{"formula": "Ta_Sc substitution at the Σ5 (210)[001] STGB in Cu3Au-type Al3Sc", "case": "solute coverage 0.89 atoms/nm²", "xc": "r²SCAN", "remark": "not checked against measurements", "lowest segregation energy relative to the same kind of site in bulk Al3Sc (negative if bound) [eV]": -0.14}